With r2SCAN+rVV10, we obtain for CsLiLa2S4 in Cmcm a m*_h,∥c of 0.99 m_e, an effective hole mass parallel to a of 2.9 m_e and a b-axis hole effective mass of 5.0 m_e.

With r2SCAN+U+rVV10, we obtain for Sr3MnBr8 in C222 an effective hole mass parallel to a of 3.5 m_e and a m*_h,∥c of 3.6 m_e.

Calculations on Am2CaRa3O9 in P-3m1, trigonal with r²SCAN yield an ab-plane hole mass of 3.3 m_e and a m*_h,∥c of 31 m_e.

With r2SCAN+rVV10, we obtain for C14H13BrO4 in P-1, triclinic an effective hole mass 3° away from the [110] direction of 2.8 m_e and an effective hole mass 5° away from the [1−10] direction of 21 m_e.

With r²SCAN, we obtain for Cs2SrSe2O6 in R-3m, rhombohedral an ab-plane hole mass of 17 m_e and a m*_h,∥c of 2.0 m_e.

With r2SCAN+U, we obtain for Sr3Mn2TiO9 in P-3m1 an ab-plane hole mass of 1.9 m_e and a m*_h,∥c of 1.9 m_e.

Calculations on FeCaBaN2 in C2/m, monoclinic with r²SCAN yield an effective mass of holes at 19° to the ab-plane normal of 6.3 m_e, a b-axis hole effective mass of 7.2 m_e and a hole effective mass at 19° from the a axis of 7.6 m_e.

With r2SCAN+rVV10, we obtain for C10H10N4S in P-1, triclinic an effective hole mass 7° away from the [01−1] direction of 1.4 m_e, an effective hole mass 12° away from the [111] direction of 6.7 m_e and an effective hole mass 12° away from the [1−10] direction of 10 m_e.

With r2SCAN+U, we obtain for PbCo2As2O8 in R-3, rhombohedral an ab-plane hole mass of 8.8 m_e.

Calculations on Ca6As2PCl3 in C2/m, monoclinic with r2SCAN+rVV10 yield an effective hole mass parallel to a of 1.5 m_e, a b-axis hole effective mass of 1.5 m_e and a hole effective mass perpendicular to the ab plane of 3.3 m_e.

With r²SCAN, we obtain for Pd2LiNaF6 in R3, rhombohedral an ab-plane hole mass of 22 m_e and a m*_h,∥c of 8.9 m_e.

Calculations on CoYNaCl6 in P-31c, trigonal with r2SCAN+U+rVV10 yield an ab-plane hole mass of 14 m_e and a m*_h,∥c of 35 m_e.

Calculations on Sc3AlSe6 in Cmc21 with r²SCAN yield an effective hole mass parallel to a of 0.28 m_e, a m*_h,∥c of 1.5 m_e and a b-axis hole effective mass of 4.0 m_e.

Calculations on Rb2ZrP2O8 in P-3, trigonal with r²SCAN yield an ab-plane hole mass of 11 m_e and a m*_h,∥c of 27 m_e.

Calculations on C5H10N2O6 in P21, monoclinic with r2SCAN+rVV10 yield a b-axis hole effective mass of 5.0 m_e and an effective hole mass parallel to a of 12 m_e.

With r2SCAN+rVV10, we obtain for C13H21NO2S2 in P21, monoclinic a hole effective mass at 4° from the a axis of 9.1 m_e, a b-axis hole effective mass of 20 m_e and an effective mass of holes at 4° to the ab-plane normal of 38 m_e.

With r²SCAN, we obtain for Nb3Mg2Bi3O14 in R-3m, rhombohedral an ab-plane hole mass of 3.7 m_e and a m*_h,∥c of 0.98 m_e.

With r2SCAN+rVV10, we obtain for BiK in P21/c, monoclinic a b-axis hole effective mass of 1.1 m_e, a m*_h,∥c of 2.8 m_e and an effective hole mass m_h along the reciprocal axis a* of 24 m_e.

With r²SCAN, we obtain for monoclinic nickel diphosphide a hole effective mass at 2° from the a* axis of 0.22 m_e, an effective hole mass along a direction tilted 2° from the c axis of 3.5 m_e and a b-axis hole effective mass of 4.7 m_e.

With r²SCAN, we obtain for NbLaCa2O6 in P21/c, monoclinic an effective mass of holes at 10° to the ab-plane normal of 2.0 m_e, a b-axis hole effective mass of 6.5 m_e and a hole effective mass at 10° from the a axis of 8.3 m_e.

With r²SCAN, we obtain for Ba3SrN2F2 in Cm an effective mass of holes at 3° to the ab-plane normal of 5.9 m_e, a b-axis hole effective mass of 8.1 m_e and a hole effective mass at 3° from the a axis of 38 m_e.

Calculations on ferroelastic tripotassium sodium diselenate with r²SCAN yield a hole effective mass at 4° from the a* axis of 9.6 m_e, a b-axis hole effective mass of 16 m_e and an effective hole mass along a direction tilted 4° from the c axis of 20 m_e.

With r2SCAN+U, we obtain for Cs2UIBr5 in I4mm an ab-plane hole mass of 6.0 m_e and a m*_h,∥c of 4.1 m_e.

Calculations on WCs2OF5 in I4mm, tetragonal with r2SCAN+U yield an ab-plane hole mass of 26 m_e.

Calculations on CdRb2Br4 in P21/m, monoclinic with r2SCAN+rVV10 yield a b-axis hole effective mass of 0.42 m_e, a hole effective mass at 2° from the a axis of 16 m_e and an effective mass of holes at 2° to the ab-plane normal of 39 m_e.

With r2SCAN+rVV10, we obtain for K2Np2HfSe6 in C2/m a b-axis hole effective mass of 0.44 m_e, an effective hole mass parallel to a of 0.55 m_e and a hole effective mass perpendicular to the ab plane of 20 m_e.

Calculations on Ba2Fe2O5 in Imma with r2SCAN+U yield an effective hole mass parallel to a of 0.48 m_e, a m*_h,∥c of 0.76 m_e and a b-axis hole effective mass of 15 m_e.

Calculations on WLuO4 in P2/c, monoclinic with r2SCAN+U yield a hole effective mass at 11° from the a* axis of 1.1 m_e, an effective hole mass along a direction tilted 11° from the c axis of 2.1 m_e and a b-axis hole effective mass of 2.4 m_e.

Calculations on tungstia in Pm, monoclinic with r²SCAN yield a b-axis hole effective mass of 3.4 m_e, an effective hole mass 11° away from the [101] direction of 4.4 m_e and an effective hole mass 8° away from the [10−1] direction of 14 m_e.

Calculations on C8H4F4N2O in P-1, triclinic with r2SCAN+rVV10 yield an effective hole mass parallel to a of 3.2 m_e, an effective hole mass 14° away from the [111] direction of 8.7 m_e and an effective hole mass 7° away from the [01−1] direction of 27 m_e.

With r²SCAN, we obtain for Sn2Be2AsP3 in C2, monoclinic an effective mass of holes at 15° to the ab-plane normal of 0.19 m_e, a b-axis hole effective mass of 0.39 m_e and a hole effective mass at 15° from the a axis of 0.98 m_e.

Calculations on Cu5Ca4O10 in Cmme, orthorhombic with r²SCAN yield a b-axis hole effective mass of 2.0 m_e and an effective hole mass parallel to a of 2.3 m_e.